Calculated properties

* reaction Al(Me-amd)(CH3)2* → Al(Me-amd)(CH3)* + CH3* on Co(0001), Me-amd: N,N'-dimethylacetamidinate: harmonic transition-state theory on rev-vdW-DF2 (remark: this method missed its lab check on barriers; an earlier saddle may be higher; only an estimate, as no saddle converged) log10 k_f(200 °C) in s⁻¹ 9.0, log10 k_f(300 °C) in s⁻¹ 9.5, log10 k_f(400 °C) in s⁻¹ 9.8, log₁₀(k_−1/s⁻¹), reverse step, per site with θ = 1 for each reacting adsorbate, T = 300 °C 4.5, log10 of the reactive sticking coefficient at 300 °C 0.0
* F-doped In₂O₃ (Ia-3, 9.5×10²⁰ cm⁻³, 2.08% of O sites substituted), periodic array of neutral dopants, at the undoped r2SCAN lattice, no spin-orbit coupling: DFT-r2SCAN (remark: the same calculation in HSE06 missed its lab check) ΔE_BM (pristine host, rigid-band model, equal electron density) 1.221 eV, m*_e,opt of the undoped host in the RBA at matched carrier density 0.389 mₑ, unscreened plasma frequency ħω_p (rigid-band model of the undoped host, same electron density) 1.84 eV
* ZnGaInO₄ (space group P2/m), Hf–vacancy defect pair (HfIn–VO), with its cations ordered, on the In site with 6 O neighbours at a mean 2.19 Å and the O site with 1 Ga + 3 In neighbours at a mean 2.15 Å, net spin 0 μB at charge +3 and 1 μB at charge +2: DFT-HSE06 (remark: one charge is never the lowest (negative U); the pair isn't bound at some charges) generalized coordinate change ΔQ, charge states +3/+2 4.11 amu^½ Å, largest shift in atomic position between the relaxed +3 and +2 charge states 0.20 angstrom
* hydroxylated hexagonal La₂O₃(0001) surface at a coverage of 10.0 OH nm⁻², S atom (in CH3O3S; bonded to 3 O and C) of the adsorbed product of the step OH* + MeSO3H → O3SMe* + H2O, coverage 0.83 per nm²: HSE06 ΔSCF on r²SCAN+rVV10 geometries (remark: its lab check passed, but had no case like this; one of several forms of this termination; the surface is metastable, as it has a lower form; the product may have lower forms; a little less sure, as it converged slowly) S 2p3/2 core-electron binding energy (CEBE) from the adsorbate-free substrate's vacuum level on a scale anchored to one measured line 172.77 eV
* amorphous In-Zn oxide (In:Zn = 1:1), O atom (neighbours In at 2.01 Å (which has 5 O), Zn at 2.08 Å (4 O), In at 2.12 Å (6 O), In at 2.38 Å (6 O)), defect-free, quenched sample 2: r²SCAN ΔSCF (remark: not checked against measurements; a learned potential made the glass) O 1s XPS binding energy shift vs. the mean over O atoms in the defect-free film -0.11 eV
* tetragonal SrTiO3 (space group I4/mcm), vacancy of Ti, charge -1, spin 1/2, about C1 symmetry, nucleus: Sr with 12 O at 2.50 to 2.94 Å, 2.5 Å from the atom with the most spin: PBEsol on HSE06 geometries (remark: this charge is never the stable one; the state is in doubt; some of the distortion may be the host's own) spin-up minus spin-down electron count in the atom's Voronoi cell 0.001 electrons
* wurtzite AlN co-doped with Mg (8.33% of cation sites) and Si (8.33% of cation sites), (0001) film at -3% biaxial strain, one quasi-random Al40Mg4Si4N48 cell, single domain: DFT-r2SCAN (remark: not checked against measurements) stiffness matrix element C11 449 GPa, stiffness matrix element C12 180 GPa, stiffness matrix element C13 109 GPa, stiffness matrix element C33 446 GPa, stiffness matrix element C44 105 GPa
* Ge-doped tetragonal Hf₀.₅Zr₀.₅O₂ (P42/nmc) with 6.25% of the cation sites substituted, clamped to the polar phase's (001) plane at -2% biaxial strain, in its own lowest orientation, one quasi-random Hf15Zr15Ge2O64 cell: r²SCAN+rVV10 ECN(O) 3.1, mean O bond length 2.090 angstrom
* substitution step from [Ge(HO₂)(OH)₃(H₂O)] + H₂O₂ to [Ge(HO₂)₂(OH)₂(H₂O)] + H₂O in water, ligand, in any protonation state: peroxide: r²SCAN-D4/SMD//B3LYP-D4 with no outer waters (remark: not checked against measurements, and ωB97M-V/SMD's mean absolute error on binding constants is 8.1 log units) log K at 25 °C -1.9
* single substitutional Sb impurity in the surface plane of Ti(0001): BEEF-vdW on rescaled rev-vdW-DF2 geometries (remark: the same calculation in rev-vdW-DF2 missed its lab check on pure metals; magnetic, but relaxed without spin; reference state: magnetic, but relaxed without spin) energy change on moving the impurity to this site from an equivalent site 4.5 Å below the surface -1.60 eV
* monoclinic P21/c HfO₂ with 6.25% of the cation sites substituted by W and 3.12% left vacant for charge compensation, stress-free, one quasi-random Hf29W2O64 cell: r²SCAN+rVV10 average clamped static dielectric constant 18.1, smallest principal component of the clamped static dielectric tensor 15.5, middle eigenvalue of the static dielectric tensor at fixed strain 19.0, largest eigenvalue of the static dielectric tensor at fixed strain 19.8
* free-standing Hf₀.₅Zr₀.₅O₂ slab (parent phase: monoclinic P21/c, orientation: (111), cation layers: 2), Hf and Zr in alternate planes, with 4 H2O taken up on each face per 49 Å² cell: r²SCAN+rVV10 (remark: not checked against measurements; sensitive to the arrangement of H) avg. O bond length (O CN = 3, higher-E_vac side) 2.11 angstrom, average Bader charge of 3-fold cation-coordinated oxygen at the higher-vacuum-level surface -1.31 e, avg. O bond length (O CN = 4, higher-E_vac side) 2.19 angstrom, average Bader charge of 4-fold cation-coordinated oxygen at the higher-vacuum-level surface -1.35 e, average bond length of OH bonded to 1 cation on the surface with the higher vacuum level 2.11 angstrom, average Bader charge of OH bonded to 1 cation on the surface with the higher vacuum level -0.69 e
* non-polar orthorhombic (Pbcn) HfO2 with Y on 6.25% of the cation sites, compensating vacancies on 1.56% of the O sites and uncompensated vacancies on 3.12% of the O sites, stress-free, one quasi-random Hf30Y2O61 cell: DFT-r2SCAN (remark: not checked against measurements; an electronic state is unsure) relative energy (polar Pca2_1 phase = 0) 53.1 meV per formula unit
* α-quartz SiO₂ (space group P3₂21), vacancy–H defect pair (V_Si–Hᵢ), charge -2, spin 1/2, about C1 symmetry, nucleus: Si with 4 O at 1.58 to 1.64 Å, 3.71 Å from the atom with the most spin: r²SCAN on HSE06 geometries spin-up minus spin-down electron count in the atom's Voronoi cell 0.007 electrons
* initially bare Cu(110), after adsorbing 22.3 F per nm², removal of one surface atom as CuF(g), 0.72 nm² cell: r²SCAN+rVV10 (remark: not checked against measurements; a rebuilt layer, which a real surface needn't reach; an upper bound) removal energy of the most easily removed site found, with surface species providing any ligands 3.64 eV
* aqueous [HfCl(OH)(H2O)6]²⁺, dodecahedral, singlet: ωB97M-V/SMD//B3LYP-D4 with no outer waters IAO net charge q(Hf) 1.66 e, q_IAO(Cl ligand) -0.51 e, IAO group charge averaged over the water ligands 0.21 e, IAO charge on the hydroxide ligand -0.42 e, highest IAO charge on any H atom 0.448 e